First-principles data

At the PBEsol level, Au2Pd6Re in No. 12 (+0.5% biaxial strain in the (010) plane) shows a reflectance at 589 nm of 69.25 %, a real part of the complex refractive index at 589 nm of 2.828, a k (589 nm) of 4.705, a real part of the complex refractive index at 193 nm of 1.127 and a k (193 nm) of 1.656.